Simulation summary

| Crystal | Space group | System | Theory | Remark | Result |
|---|---|---|---|---|---|
| full-Heusler MnCo2Si | - | substitutional Sc impurity at the Co site (Sc_Co), 1 of 16 replaced | WC | - | total magnetic moment per cell 39.96 μ_B; maximum spin magnetic moment on a single atom 3.086 μ_B |
| TaPt5 | - | (110) film, approx. thickness: 14 Å, orientation: {311} (parent cubic basis), substitution: Ni for outermost Pt | DFT (r2SCAN) | - | work function 4.86 eV |
| ScPdP | Pnma | neutral Pd antisite on the P site (Pd_P), 24-atom supercell, referenced to the pure elements | BEEF-vdW | doubtful: it includes the strain energy of another functional's geometry | defect formation enthalpy ΔHf 2.44 eV |
| ScPtAu | I4mm | substitutional Ti impurity at the Sc site (Ti_Sc), 20% Ti doping | r2SCAN+D3(BJ) | - | N(E) within ~0.4 eV of EF 0.430 states/eV per atom |